First-principles data

formula; symmetry; theory; mean distance from the Al site to its 5 nearest neighbours [Å]
SbAlO3; Cm; DFT-r2SCAN; 1.875